{"compound": "CdSiCS", "space_group": "P3m1", "system": "(11-20) surface plane, 8.3 Å thick layer", "method": "GGA-PBEsol", "surface energy [J/m2]": 0.51}
{"compound": "ordered Ta0.5Nb0.5C", "space_group": "P-6m2", "system": "(11-20) surface plane, 7.5 Å thick layer", "method": "LDA", "density of states within about 0.2 eV of the Fermi level [states/eV per atom]": 0.421}
{"compound": "HfSnO4", "space_group": "P21/c", "method": "GGA-PBEsol", "volume [Å³/atom]": 12.4}
{"compound": "TiNbAl6", "space_group": "C2/m", "system": "Ge substituting for Al (next to 8 Al, 1 Nb and 3 Ti), 1 in 18", "method": "GGA-PBE", "remark": "doubtful: it includes the strain energy of another functional's geometry", "substitution energy [eV]": 0.20}
{"compound": "ordered Mg0.4Zn0.6S0.6Se0.4", "space_group": "R3m", "method": "SevenNet-0 (machine-learned potential)", "bulk modulus [GPa]": 59}
{"compound": "ordered In0.75Ga0.25Te0.5Se0.5", "space_group": "P3m1", "system": "Sb_Se (next to 3 Ga), on 1 of 8 sublattice sites", "method": "PBE+D3(BJ)", "substitution energy [eV]": 1.14}
{"compound": "MoSTe", "space_group": "R3m", "system": "sheet, 2 layers", "method": "HSEsol", "remark": "doubtful", "electron affinity [eV]": 3.28}
{"compound": "TaW", "space_group": "Cmmm", "system": "(100) surface, 4.8 Å film", "method": "r²SCAN", "density of states within about 0.2 eV of the Fermi level [states/eV per atom]": 1.048}
{"compound": "YSc2InAlN5", "space_group": "Imm2", "method": "HSE06", "calculated band gap [eV]": 1.87}
{"compound": "KSrCO3F", "space_group": "Amm2", "system": "Bi_Sr, (11-20)-oriented, in-plane biaxial strain of +2%, 1 of 4 sites doped", "method": "LDA", "net spin moment of the cell [μB]": 1, "largest spin moment on one atom [μB]": 0.296}
{"compound": "V2CoNi3Sn2", "space_group": "Pn-3m", "method": "SCAN", "net moment [μB/atom]": 0.67}
{"compound": "GeSi3", "space_group": "P21/m", "system": "(010) surface, 5.8 Å film, hydrogen-capped", "method": "HSE06", "calculated band gap [eV]": 2.84}
{"compound": "ScIn2Cu3O6", "space_group": "C2/m", "method": "r²SCAN", "energy of mixing from ScCuO2 and InCuO2 in the R-3m structure [meV/atom]": 19.57}
{"compound": "W2Se3Te", "space_group": "C2/m", "method": "MACE-MPA-0+D3(BJ) (machine-learned potential)", "bulk modulus [GPa]": 64}
{"compound": "ordered Ta0.5Nb0.5N", "space_group": "P-6m2", "system": "(11-20) surface plane, 4.4 Å thick layer", "method": "GGA-PBEsol", "surface energy [J/m2]": 2.81}
{"compound": "MgZn2Te3", "space_group": "Pmm2", "method": "PBE+D3(BJ)", "calculated widest gap near the Fermi level [eV]": 1.231, "calculated gap between filled and empty levels [eV]": 1.231}